Computed values

B82 Ni2In was studied in GGA-PBE (remark: doubtful: the average over energy may be far from the value at the Fermi level itself, and can even change the other way), where its density of states within about 0.2 eV of the Fermi energy equals 0.660 states/eV per atom.
Within GGA-PBEsol, BaSc2ZrS4 (space group #12) (under biaxial strain of -0.75% in the (001) plane) is found to have a density of states within about 0.2 eV of the Fermi energy of 0.378 states/eV per atom.
Within GGA-PBEsol, TiNbGe2 (space group #166) is found to have a density of states within about 0.2 eV of the Fermi energy of 0.630 states/eV per atom, a mean Fermi velocity ⟨v_F⟩ of 3.461 10⁵ m/s, a ħω_p (directional average) of 3.723 eV, an in-plane Drude plasma frequency of 3.966 eV, a Drude ħω_p (c-axis component) of 3.182 eV and a ρ × λ (directional average) of 13.55 10⁻¹⁶ Ω m².
Within PBE+D3(BJ), InB3N3P (space group #156) is found to have a density of states within about 0.2 eV of the Fermi energy of 0.257 states/eV per atom.
Au3Ag2In2Sn3 (space group #6) was studied in r²SCAN, where its density of states within about 0.2 eV of the Fermi energy equals 0.380 states/eV per atom.
TiTaW2N4 (space group #156) (at 3 GPa) was studied in GGA-PBE, where its density of states within about 0.2 eV of the Fermi energy equals 0.499 states/eV per atom.
Ta2CS (space group #166) (under biaxial strain of -1.2% in the (10-10) plane) was studied in r²SCAN, where its density of states within about 0.2 eV of the Fermi energy equals 0.364 states/eV per atom, its mean Fermi velocity ⟨v_F⟩ equals 5.561 10⁵ m/s, its ΔE vs. the undeformed cell equals 5.188 meV/atom and its mean in-plane stress σ_∥ (positive = tensile) equals -5.039 GPa.
CuSn3O4 (space group P4mm) (+1.5% biaxial strain in the (100) plane) was studied in LDA, where its density of states within about 0.2 eV of the Fermi energy equals 0.211 states/eV per atom and its mean in-plane stress σ_∥ (positive = tensile) equals 1.101 GPa.